DFT results

[r²SCAN] Ag2BiLa5 (I4/mcm, No. 140): average volume per atom = 31.9 Å³ per atom